DFT results

At the DFT (PBEsol) level, AgAu₄ (I4/mmm) shows a DOS within ~0.2 eV of EF of 0.311 states/eV per atom, a Drude plasma energy ħω_p averaged over directions of 8.506 eV, an unscreened plasma energy in the basal plane of 8.760 eV, an ωp ∥ c of 7.973 eV, a product of resistivity and electron mean free path, averaged over directions of 8.832 10⁻¹⁶ Ω m² and a bulk resistivity × MFP, basal plane of 8.246 10⁻¹⁶ Ω m².
At the N12 level, Sr2Rh (Fm-3m) shows a DOS within ~0.2 eV of EF of 0.948 states/eV per atom and an average electron speed at the Fermi level of 3.344 10⁵ m/s.
At the r2SCAN meta-GGA level, RuSrZn (P6̄m2) shows a DOS within ~0.2 eV of EF of 0.772 states/eV per atom, an average electron speed at the Fermi level of 3.129 10⁵ m/s, an ωp ∥ c of 3.597 eV, a product of resistivity and electron mean free path, averaged over directions of 15.50 10⁻¹⁶ Ω m², a bulk resistivity × MFP, basal plane of 16.47 10⁻¹⁶ Ω m² and a ρ × λ parallel to the c axis of 13.86 10⁻¹⁶ Ω m².
According to PBEsol+SOC, GeMn₄Pd₄ (I4/mmm) (remark: not the ground state) has a DOS within ~0.2 eV of EF of 0.736 states/eV per atom, a largest on-site spin moment of 3.697 μB and a magnitude of the largest atomic orbital magnetic moment of 0.023 μB.
At the SCAN+rVV10 level, Au₂Ba₃PtSb₃ (R32) shows a DOS within ~0.2 eV of EF of 0.202 states/eV per atom.
According to rVV10, At₂ErH (P6₃/mmc) has a DOS within ~0.2 eV of EF of 1.150 states/eV per atom, a spin polarization near the Fermi level of -82.20 % and a largest on-site spin moment of 2.703 μB.
At the SCAN+rVV10 level, ReS₄Sn (Cm) shows a DOS within ~0.2 eV of EF of 0.156 states/eV per atom.
According to r2SCAN meta-GGA, LuMo₅ (P4/mmm) (+1% [100] uniaxial strain) has a DOS within ~0.2 eV of EF of 0.730 states/eV per atom, a strain energy of 1.521 meV/atom and a uniaxial stress (tension positive) of 2.894 GPa.
According to HISS, GaRuZr (P6̄2m) has a DOS within ~0.2 eV of EF of 0.222 states/eV per atom.
According to HSEsol, InGaTe2 (P4/mmm) has a DOS within ~0.2 eV of EF of 0.391 states/eV per atom and an average electron speed at the Fermi level of 8.469 10⁵ m/s.
At the TM level, LiSe₂Zr (P3̄m1) (+1.5% [0001] uniaxial strain) shows a DOS within ~0.2 eV of EF of 0.393 states/eV per atom, an average electron speed at the Fermi level of 5.297 10⁵ m/s, a strain energy of 1.084 meV/atom and a uniaxial stress (tension positive) of 1.310 GPa.
According to WC, NScSnZr (P6₃mc) (in the ScTiSnN lattice) has a DOS within ~0.2 eV of EF of 0.370 states/eV per atom.
According to r2SCAN meta-GGA, CuAl2-type Ta2Ni (I4/mcm) (+1% biaxial strain in the (100) plane) has a DOS within ~0.2 eV of EF of 0.872 states/eV per atom, a strain energy of 3.498 meV/atom and a mean in-plane stress σ∥ (positive = tensile) of 3.571 GPa.
At the HSE06 hybrid DFT level, NiTi (P21/m) (+1% uniaxial strain along [100]) shows a DOS within ~0.2 eV of EF of 0.291 states/eV per atom, an average electron speed at the Fermi level of 4.036 10⁵ m/s, a strain energy of 0.538 meV/atom and a uniaxial stress (tension positive) of 1.224 GPa.
According to HSE12s, PdNi2AgSn2 (Cmmm) has a DOS within ~0.2 eV of EF of 0.340 states/eV per atom.
At the r2SCAN+D3(BJ)-ATM level, Pd₅Se₂Sn (I4/mmm) shows a DOS within ~0.2 eV of EF of 0.425 states/eV per atom.